Simulation summary

Ga2TeSeS (space group Cc) was studied in r2SCAN+rVV10, where its closest Ga–S contact distance equals 2.35 angstrom, its closest Ga–Se contact distance equals 2.44 angstrom and its closest Ga–Te contact distance equals 2.52 angstrom.